- PbMg3Zn20O24 (space group #146): HSE calculated band gap 2.08 eV
- Cu2TiCl6 (space group P-1): r²SCAN+rVV10 energy of formation -1.34 eV/atom
- EuP5O14 (space group #14): r²SCAN (remark: the magnetic order is undecided) net moment 0.30 μB/atom
- niobium gallium carbide MAX phase (space group #194): r²SCAN energy of formation -0.60 eV/atom
- SrBe3O4 (space group #190): a search for surface states (r²SCAN) calculated semilocal surface band gap 3.59 eV
- In2Ti8N9 (space group R-3m), neutral In vacancy: r²SCAN change of the net moment by a vacancy 0.00 μB
- Sc2Hf2CN3 (space group #166): r²SCAN volume 11.8 Å³/atom
- Sr5Cd12SnAs12 (space group #162): r²SCAN+rVV10 density 6.15 g/cm³, energy above competing phases 14 meV/atom, cohesive energy 2.85 eV/atom
- Pd2O3 (space group Cmmm): r²SCAN energy of formation -0.41 eV/atom
- Al3S4Cl (space group #5): r²SCAN volume 23.6 Å³/atom
- hexagonal zinc metatitanate: r²SCAN+U calculated band gap 3.57 eV; vs experiment: band gap = 3.1 eV
- Na2Sr7O8 (space group P-3m1): r²SCAN+rVV10 volume 16.4 Å³/atom